compound; space group; case; method; result
Cu3O4; Fd-3m, cubic; lattice parameters set to Co3O4 values; DFT (PBEsol); "average nearest-neighbor distance 1.868 Å; mean distance between the Cu site and its first-shell neighbors 1.907 Å"
Pt6FeMn; P4/mmm, tetragonal; lattice parameters set to MnFeNi6 values; DFT (PBE); "average nearest-neighbor distance 2.512 Å; ⟨d⟩ from the Pt site to its 12 NNs 2.516 Å"
Pd2TeSe3; P2_1, monoclinic; +2.4% (010) biaxial strain, out-of-plane dimension fixed; DFT (PBEsol); "average nearest-neighbor distance 2.559 Å; shortest bond length from Se to its first coordination sphere 2.472 Å; longest Se–neighbour distance in the first coordination sphere 2.717 Å"
W2MoS5Se; Cm; +2% uniaxial strain along [010], other dimensions held; PBE+D3(BJ); "average nearest-neighbor distance 2.415 Å; shortest bond length from W to its first coordination sphere 2.390 Å; longest W–neighbour distance in the first coordination sphere 2.539 Å"
Zr2SnS6; -; free-standing 2D crystal; DFT (PBE); "average nearest-neighbor distance 2.583 Å; vertical height h between the lowest and highest atoms 2.926 Å; unit cell dimension a 6.398 Å; ⟨d⟩ from the Zr site to its 6 NNs 2.582 Å"
SiGe5N8; Pm, monoclinic; applied [010]–[001] shear of +1.5%; DFT (PBE); "average nearest-neighbor distance 1.826 Å; shortest bond length from Si to its first coordination sphere 1.753 Å; longest Si–neighbour distance in the first coordination sphere 1.802 Å"
CuZn3O4; P3m1; on the lattice of CdZn3O4; DFT (PBE); "average nearest-neighbor distance 2.043 Å; ⟨d⟩ from the Cu site to its 4 NNs 2.062 Å"
Al3InPd2; Fmm2, orthorhombic; lattice parameters set to Cu2InAl3 values; DFT (PBEsol); "average nearest-neighbor distance 2.566 Å; ⟨d⟩ from the Pd site to its 10 NNs 2.600 Å"